Calculated properties

Formula, Space group, Theory, Computed electronic band gap [eV]
In2Zn2Na, "I4/mmm, #139", DFT-PBE, 0.00